Computed values

crystal  symmetry  method  remark  energy of mixing from TlInZr2O6 and TlInHf2O6 in the Amm2 structure [meV/atom]
ZrHfInTlO6  Cm, monoclinic  r2SCAN meta-GGA  doubtful: it includes the strain energy of another functional's geometry  -0.285